{"compound": "AlN", "system": "in the unit cell of NbN", "method": "DFT-PBEsol", "softest optical mode frequency at q = 0 (negative if unstable) [1/cm]": 143.6}
{"compound": "ZrTe2", "system": "nanosheet", "method": "DFT (LDA)", "softest optical mode frequency at q = 0 (negative if unstable) [1/cm]": 98.88}
{"compound": "SnSi3", "space_group": "R3m, no. 160", "system": "under uniaxial strain of +3% in the [0001] direction", "method": "DFT-PBEsol", "softest optical mode frequency at q = 0 (negative if unstable) [1/cm]": 79.12}
{"compound": "B20 CoSi", "space_group": "P2_13, no. 198", "method": "PET-MAD-S 1.6 (machine-learned potential)", "softest optical mode frequency at q = 0 (negative if unstable) [1/cm]": 187.1}
{"compound": "Ag2PbAsI", "space_group": "P3m1", "method": "SCAN", "softest optical mode frequency at q = 0 (negative if unstable) [1/cm]": -47.40}
{"compound": "Ge3Si", "space_group": "P3m1", "method": "DFT-r2SCAN", "softest optical mode frequency at q = 0 (negative if unstable) [1/cm]": 55.78}
{"compound": "Y4LaAs5", "space_group": "R-3m, no. 166", "method": "SevenNet-0 (machine-learned potential)", "softest optical mode frequency at q = 0 (negative if unstable) [1/cm]": 49.82}
{"compound": "Ti2SiO2", "space_group": "I-4m2", "method": "DFT (LDA)", "softest optical mode frequency at q = 0 (negative if unstable) [1/cm]": -76.36}